[DFT-r2SCAN] Ni2Pt8Ge (C2/m, No. 12): mean Bader basin volume (Ni) = 9.9 Å³, mean Bader basin volume (Pt) = 16.2 Å³, mean Bader basin volume (Ge) = 11.6 Å³
[DFT-r2SCAN] IrGe (Pnma, No. 62): mean Bader basin volume (Ir) = 18.5 Å³, mean Bader basin volume (Ge) = 12.7 Å³